First-principles data

We ran LDA on r2SCAN+rVV10 geometries on a Pca2_1 HfO2 (001) slab in vacuum (6 cation layers) (P along c, 1×2 supercell, 2 × (OH⁻ on the P+ face, H⁺ on the P− face), 1 Nb_Hf and 1 N_O per 52 Å² cell, dopants in the surface cation layer of the P− face) (remark: not checked against measurements) and found that its solution energy (taking up monoclinic NbON and giving off monoclinic HfO2) is -0.607 eV per Nb.